Simulation summary

Calculations on a slab cut parallel to the (110) plane of PtCo₂ (thickness ≈ 7 Å, indexed as {100} in the underlying cubic cell, Ni substituted for the outermost Co) with HSE06 (remark: doubtful: the cells may be in different spin or electronic states, so their differences needn't come from the stated change) yield a net magnetization of 1.20 μ_B/atom.
With PBEsol, we obtain for the (11-20) surface plane of AlPtMn (No. 194) (4.3 Å thick) a net magnetization of 1.26 μ_B/atom.
With BEEF-vdW, we obtain for Gd3Pd3CdSn2 (Amm2) a net magnetization of 2.38 μ_B/atom.
With PBEsol, we obtain for the (0001) surface plane of Fe₃Si (No. 194) (4.1 Å thick) a net magnetization of 1.38 μ_B/atom.
Calculations on GaCo₂Y₂ (No. 15) with PBEsol yield a net magnetization of 0.07 μ_B/atom.
Calculations on the (100) surface plane of Pb₂U (No. 65) (6.7 Å thick) with HSE06 yield a net magnetization of 0.65 μ_B/atom.
Calculations on the (100) surface plane of OsK₂RbO₄ (No. 119) (15.8 Å thick) with r2SCAN+rVV10 yield a net magnetization of 0.12 μ_B/atom.
Calculations on the (010) surface plane of Co₅IrSc₆ (No. 65) (6.6 Å thick) with HSE06 (remark: doubtful) yield a net magnetization of 0.36 μ_B/atom.
Calculations on Mg2CeSi2 (P4/mmm) with r2SCAN yield a net magnetization of 0.19 μ_B/atom.
With HSE12s, we obtain for RhCoMo₆ (No. 200) a net magnetization of 0.42 μ_B/atom.
Calculations on a (0001) film of CrAl3 (about 9 Å thick) with MS0 yield a net magnetization of 0.67 μ_B/atom.
Calculations on WCrFeAl (F-43m) with HSE06 yield a net magnetization of 0.25 μ_B/atom.
Calculations on a slab cut parallel to the (001) plane of Mo (approximately 8 Å thick, with Fe on the outermost Mo sites) with PBEsol yield a net magnetization of 0.32 μ_B/atom.
With BEEF-vdW, we obtain for a slab cut parallel to the (100) plane of Pt₂CoZr (~8 Å thick ({110} of the parent tetragonal lattice), outermost Co replaced by Ir) a net magnetization of 0.17 μ_B/atom.
Calculations on Ni₂Co₂Fe (No. 107) with r2SCAN yield a net magnetization of 1.55 μ_B/atom.
Calculations on the (101) surface plane of Fe₂BaSi₂ (No. 139) (15.2 Å thick) with r2SCAN yield a net magnetization of 0.83 μ_B/atom.
Calculations on B1 NpSb with r2SCAN yield a net magnetization of 1.99 μ_B/atom.
Calculations on the (110) surface plane of Cu₂Ni₃Co (No. 99) (3.5 Å thick) with GAM yield a net magnetization of 0.61 μ_B/atom.
Calculations on the (010) surface of Cr2O3 (Immm) (3.9 Å film) with PBEsol (remark: not the ground state) yield a net magnetization of 1.20 μ_B/atom.
Calculations on the (11-20) surface plane of Ni₃PtCo (No. 160) (5.1 Å thick) with HSE06 yield a net magnetization of 1.09 μ_B/atom.
With r2SCAN, we obtain for MnCaF₆ (No. 12) a net magnetization of 0.38 μ_B/atom.
With MS-B86bl, we obtain for a sheet of MnC2O6 (R-3) (4 layers) a net magnetization of 0.33 μ_B/atom.
Calculations on Sn₂NiCo₃Y₄ (No. 8) with PBEsol yield a net magnetization of 0.18 μ_B/atom.
With PBEsol, we obtain for ScMnRuSi2 (I-4m2) a net magnetization of 0.53 μ_B/atom.
Calculations on the (001) surface plane of NiPt₆Co₅ (No. 71) (5.6 Å thick) with PBEsol yield a net magnetization of 1.11 μ_B/atom.
Calculations on VZnLa₂O₆ (No. 148) with HSE12 yield a net magnetization of 0.10 μ_B/atom.
With LAK, we obtain for a freestanding sheet of CdI2-type VBr₂ (No. 164) (thickness 1 layer) (remark: not the ground state) a net magnetization of 1.00 μ_B/atom.
Calculations on Al₆Cu₂Ir₃Co₃ (No. 6) with r2SCAN yield a net magnetization of 0.40 μ_B/atom.
Calculations on the (110) surface plane of AlCr (No. 74) (8.6 Å thick) with r2SCAN (remark: doubtful) yield a net magnetization of 0.35 μ_B/atom.
With PBEsol, we obtain for LaCeInGe2 (Cmmm) a net magnetization of 0.12 μ_B/atom.
With PBEsol, we obtain for MnRh3Al4 (P4/mmm) a net magnetization of 0.20 μ_B/atom.
Calculations on the (110) surface plane of CuNiCoTi (No. 99) (6.3 Å thick) with AM05 yield a net magnetization of 0.10 μ_B/atom.